1. gaseous Hf(OMe)3(OSiMe3), name: trimethoxo(trimethylsiloxo)hafnium: PBE0-D3(BJ)//ωB97X-D3(BJ) (remark: not checked against measurements; the ion is at best metastable) EA (adiabatic) -0.60 eV, vertical photodetachment energy of the anion 1.26 eV